DFT results

At the r2SCAN level, Zr2CoGe (#11) shows a bulk elastic modulus of 131 GPa. According to r2SCAN, NiAuAs2 (#164) has a colour parameter L* of 83, a CIELAB red-green coordinate a* of 1, a CIELAB b* (+ yellow, − blue) of 3 and a chroma C* of 3. At the r²SCAN+U shifted to the HSE06 gap level, MgFe2SnO6 (#146) shows a photon energy at which the direct absorption coefficient reaches 1 μm⁻¹ of 3.92 eV, a calculated absorption threshold measured from the band-gap energy of 0.16 eV, a photon energy at which the direct absorption coefficient reaches 10 μm⁻¹ of 4.03 eV, a direct optical absorption coefficient α at λ = 589 nm of 0.00 per μm and a photovoltaic efficiency limit of a 0.5 μm film from direct optical transitions of 0.1 %. At the r²SCAN+U level, RbFeTeO6 (#149) shows a conduction-band effective mass of 3.10 m0. At the r²SCAN+U+rVV10 level, TlPbFeBr5 (C2/c) shows a magnitude of ms(Fe) with SOC of 3.56 μB. According to r2SCAN, Ca2Au3Ga6 (#189) has a reflectance at 450 nm of 56 %, a reflectance at 550 nm of 57 %, a reflectance at 633 nm of 62 % and a reflectance at 650 nm of 62 %. According to r2SCAN, BaAu2Ga (Pmmn) has a plasma frequency of 4.23 eV, a Fermi-surface rms average of vF of 6.62 ×10⁵ m/s, a resistivity–mean free path product (ρλ) of 20.2 ×10⁻¹⁶ Ω m², a smallest principal plasma frequency of 1.34 eV, an ωp,max of 5.29 eV and a ρλ product along the best axis of 13.4 ×10⁻¹⁶ Ω m². According to r2SCAN, BaZn2GaSi (I4mm) has a σ_abs/V for a small spherical nanoparticle in water at λ = 400–700 nm of 12 μm²/μm³ and a σ_abs/V for a small spherical nanoparticle in water at λ = 700–1350 nm of 7.4 μm²/μm³.